{"compound": "BaScAuSe3", "space_group": "P21/m", "system": "(010) surface, 4.1 Å film", "method": "PBEsol", "electron affinity χ [eV]": 3.62}
{"compound": "(100) FrLiZnPo2 surface", "space_group": "I-4m2, No. 119", "system": "6.8 Å film", "method": "HSE06", "electron affinity χ [eV]": 2.91}
{"compound": "ordered Sc0.5Al0.5N", "system": "(001) slab, about 8 Å thick ({100} on the underlying cubic axes), with Ga for the outermost Sc", "method": "HLE17", "electron affinity χ [eV]": 4.93}
{"compound": "(11-20) Cs5AuAs2 surface", "space_group": "R-3m, No. 166", "system": "9.2 Å film", "method": "r2SCAN", "electron affinity χ [eV]": 1.73}
{"compound": "(100) Ag2B2SSe3 surface", "space_group": "C2, No. 5", "system": "4.5 Å film", "method": "vdW-DF-cx", "electron affinity χ [eV]": 4.25}
{"compound": "(11-20) YAgSe2 surface", "space_group": "P-3m1, No. 164", "system": "16.1 Å film", "method": "r2SCAN", "electron affinity χ [eV]": 3.62}
{"compound": "(100) NaAg4Cl5 surface", "space_group": "I4/mmm, No. 139", "system": "5.8 Å film", "method": "mTASK", "remark": "doubtful: the cells may differ in a second way, such as a distortion that only some of them made, so their differences needn't come from the stated change", "electron affinity χ [eV]": 2.34}
{"compound": "(010) Cd2Hg3S3Se2 surface", "space_group": "Imm2, No. 44", "system": "4.2 Å film", "method": "PBEsol", "electron affinity χ [eV]": 4.17}
{"compound": "(11-20) Y5CN4 surface", "space_group": "R-3m, No. 166", "system": "3.4 Å film", "method": "HISS", "remark": "doubtful: the k-points may have missed a band edge, or a crossing of bands", "electron affinity χ [eV]": 2.15}
{"compound": "(100) AgCuF3 surface", "space_group": "Pnma, No. 62", "system": "11.1 Å film", "method": "HSE06", "remark": "doubtful", "electron affinity χ [eV]": 4.73}
{"compound": "(100) RaBe2P2 surface", "space_group": "I4/mmm, No. 139", "system": "9.4 Å film", "method": "PBEsol", "electron affinity χ [eV]": 3.79}
{"compound": "(001) KInS surface", "space_group": "Cmcm, No. 63", "system": "15.0 Å film", "method": "LDA", "electron affinity χ [eV]": 3.11}
{"compound": "(010) Cs2PdTe2 surface", "space_group": "Immm, No. 71", "system": "8.2 Å film", "method": "HSEsol+SOC", "electron affinity χ [eV]": 2.52}
{"compound": "USeO5", "space_group": "P21/m, No. 11", "system": "isolated sheet, 2 layers", "method": "rVV10", "electron affinity χ [eV]": 5.21}
{"compound": "(001) SrAgBi surface", "space_group": "P4/nmm, No. 129", "system": "7.5 Å film", "method": "r2SCAN+D3(BJ)", "electron affinity χ [eV]": 2.34}
{"compound": "Cd4S3Se", "space_group": "C2/m", "system": "(010) surface, 3.9 Å film", "method": "PBEsol", "electron affinity χ [eV]": 4.33}
{"compound": "(010) Li2TlCl3 surface", "space_group": "Immm, No. 71", "system": "5.1 Å film", "method": "HISS", "electron affinity χ [eV]": 2.17}
{"compound": "(010) Hg2ZnTe3 surface", "space_group": "Cc, No. 9", "system": "13.5 Å film", "method": "HSE06", "electron affinity χ [eV]": 4.10}
{"compound": "Sb3AsS6", "system": "neutral As vacancy defect in a sheet, 40-atom cell", "method": "HISS", "remark": "doubtful", "electron affinity χ [eV]": 5.47}
{"compound": "(001) SrP2 surface", "space_group": "P21/c, No. 14", "system": "8.9 Å film", "method": "vdW-DF3-opt2", "remark": "doubtful: the cells may differ in a second way, such as a distortion that only some of them made, so their differences needn't come from the stated change", "electron affinity χ [eV]": 3.42}
{"compound": "(010) CsRbTlSb surface", "space_group": "Imm2, No. 44", "system": "6.2 Å film", "method": "TM", "electron affinity χ [eV]": 1.18}
{"compound": "LiCl", "system": "(110) slab, about 12 Å thick, with Ag for the outermost Li", "method": "N12-SX", "electron affinity χ [eV]": 3.43}
{"compound": "(100) Na4InBr5 surface", "space_group": "I4/m, No. 87", "system": "14.4 Å film", "method": "PBEsol", "electron affinity χ [eV]": 1.98}
{"compound": "K2NaSbO4", "space_group": "I-4", "system": "(100) surface, 9.2 Å film", "method": "PBEsol", "electron affinity χ [eV]": 3.38}
{"compound": "BaTeS3", "space_group": "Pnma", "system": "(001) surface, 22.0 Å film", "method": "PBEsol", "electron affinity χ [eV]": 3.04}
{"compound": "(010) Li3NbO4 surface", "space_group": "Pmn21, No. 31", "system": "11.2 Å film", "method": "r2SCAN", "electron affinity χ [eV]": 0.91}
{"compound": "PdCl2", "system": "neutral Pd vacancy defect in a sheet, 36-atom cell", "method": "TASK", "electron affinity χ [eV]": 6.27}
{"compound": "SnTeS4", "space_group": "Pmn21, No. 31", "system": "isolated sheet, 1 layer", "method": "r2SCAN+D3(BJ)", "electron affinity χ [eV]": 5.09}
{"compound": "(100) BaAgF5 surface", "space_group": "P-1, No. 2", "system": "8.3 Å film", "method": "r2SCAN+D3(BJ)-ATM", "electron affinity χ [eV]": 5.66}
{"compound": "(110) AgInHfS3 surface", "space_group": "Cmcm, No. 63", "system": "3.5 Å film", "method": "r2SCAN", "electron affinity χ [eV]": 4.44}
{"compound": "MgMoF6", "space_group": "C2/m", "system": "sheet, 1 layer", "method": "rVV10", "electron affinity χ [eV]": 6.25}
{"compound": "Ca2PbBr6", "space_group": "C2/m", "system": "sheet, 1 layer", "method": "LDA", "electron affinity χ [eV]": 3.95}